DFT results

yttrium nickel fluoride Y₂NiF₈ (space group No. 12); HSE03; calculated band gap: 5.9 eV
Pt₄S₃Se₅ (space group No. 8), two-dimensional (2D) nanosheet, 2-layer stack; r2SCAN+D3(BJ); calculated band gap: 0.8 eV
NaPdO6I (space group P312), (11-20) surface, 10.3 Å film; HLE16 (remark: doubtful: the gap is so narrow that the bands may be crossed or inverted); calculated band gap: 0.1 eV
Sc2Te (space group P4/nmm); GGA-PBEsol; calculated band gap: 0.0 eV
SrMg2O3 (space group Immm), (010) surface, 6.2 Å film; PBEsol+D3; calculated band gap: 2.3 eV
gold iodide AuI (space group No. 12), two-dimensional (2D) nanosheet, 4-layer stack; sX-LDA; calculated band gap: 2.3 eV
(112̄0) Ga₄NP₂As surface (space group No. 156), thickness t = 9.3 Å; DFT-LDA (remark: doubtful: the cells may differ in a second way, such as a distortion that only some of them made, so their differences needn't come from the stated change); calculated band gap: 0.9 eV
LuWO4 (space group P2/c), (010) surface, 16.4 Å film; HSE; calculated band gap: 0.0 eV
Zr12C6AsP2Se3 (space group P-62m); HSE; calculated band gap: 0.0 eV
(111) intermetallic PuRh₃ surface (space group No. 221), thickness t = 4.5 Å; LDA (VWN); calculated band gap: 0.0 eV; vs experimental value: bulk PuRh3 (AuCu3 type, Pm-3m): band gap = 0 eV (metallic, no gap)
(001) intermetallic LaRhIn₂ surface (space group No. 63), thickness t = 11.9 Å; HSE; calculated band gap: 0.0 eV
(001) gamma-MnO₂ surface (space group No. 12), thickness t = 10.5 Å; r²SCAN (remark: not the ground state); calculated band gap: 0.3 eV; vs experimental value: bulk MnO2 (β, P42/mnm): band gap = 0.26 eV